Calculated properties

cubic AlHgScZn in F-43m, #216 / RPA@r2SCAN / formation enthalpy -0.20 eV atom⁻¹
rhombohedral LaLuS₂ in R-3m, #166 / r2SCAN+rVV10 / density of states within about 0.2 eV of the Fermi energy 0.419 states/eV per atom / average band velocity magnitude at EF 6.390 10⁵ m/s / ħω_p (directional average) 5.135 eV / in-plane Drude plasma frequency 5.255 eV / ħω_p,c 4.887 eV / direction-averaged ρλ 14.91 10⁻¹⁶ Ω m²